DFT results

| Crystal | Space group | Functional | Density [g/cm³] | Energy above competing phases [meV/atom] | Cohesive energy [eV/atom] | States at Fermi level [per eV per atom] |
|---|---|---|---|---|---|---|
| Y3IrI3 | P21/m, No. 11 | r2SCAN | 6.03 | -12 | 4.65 | 0.39 |